Computed values

Formula; Symmetry; Case; Method; Remark; Surface binding energy per adsorbed N atom with respect to ½ N₂ (negative if favourable, not ZPE-corrected) [eV]
Mo1 P1; P-6m2, hexagonal; unsupported (11-20) film with a thickness of 1.13 nm, made, 7 atomic layers thick, top surface covered by an ordered nitrogen overlayer at 5.6 atoms nm⁻²; PBEsol on rescaled r2SCAN geometries; not checked against measurements; -0.67
Al2 Cu1; I4/mcm, tetragonal; unsupported (101) film with a thickness of 1.12 nm, made, 18-atomic-layer slab, Al-terminated on both sides, unrelaxed spacing of 0.34 Å to the subsurface Cu layer, ordered N adlayer of 4.3 atoms/nm² on the top surface; RPBE on rescaled r2SCAN geometries; "not checked against measurements; partly reconstructed from the ideal cut; for the clean film: partly reconstructed from the ideal cut"; -0.44